r2SCAN ΔSCF on r2SCAN+rVV10 geometries predicts that a Ga atom (bonded to 3 Br, and to O of the surface) of intact adsorbed GaBr3 on (101) face of alpha-cristobalite SiO$_{2}$ carrying 4.9 hydroxyls per square nanometre as single silanols (surface coverage 0.61 nm⁻²) (remark: its lab check passed, but had no case like this; its calibration, in a metal, may not carry over) has a Ga 2p3/2 core ionization energy (relative to the vacuum level of the surface with no adsorbate, calibrated using one experimental peak) of 1124.40 eV.

PBEsol predicts that the band of the Hf-Cl stretch of Cl bonded to Hf (2 modes per cell) at the reacting site after the step O-HfCl3* + H2O → O-HfCl2(OH)* + HCl (earlier: HfCl4 binds at O-H and loses Cl as HCl) on hydroxylated m-HfO$_{2}$($\bar{1}$11) surface (OH coverage: 2.3 nm⁻² terminal, 2.3 nm⁻² bridging) (cell covering 1.3 square nanometres) (remark: the product may have lower forms) has an average length of the bonds undergoing the stretching vibration of 2.347 Å.

rev-vdW-DF2 gives the Cp-covered Ni$_{2}$Al$_{3}$(10$\bar{1}$1) surface terminated by Al (1.93 nm² of surface per periodic cell) (remark: not checked against measurements; at best metastable in rev-vdW-DF2; a forced packing, past saturation) an average formation energy per adsorbate at a coverage of 6.2 nm⁻², relative to gas-phase CH$_{4}$ and H$_{2}$ of 6.25 eV.

DD-r2SCAN + one-dimensional multiphonon theory with HSE06 coupling predicts that Al on Si's site next to a vacancy of C in 4H-SiC [P63mc] (on the hexagonal site of Si and the quasi-cubic site of C, net spin 0 μB at charge -1 and 1 μB at charge -2, in a metastable form at charge -1) (remark: the spin is unsure; a lower electronic state was found; depends on where the coupling is taken; such values missed their lab check badly, and real capture can be far faster) has an electron capture cross-section σ$_{n}$ at room temperature via direct multiphonon emission, defect charge q = -1 before capture of 6.2e-20 cm².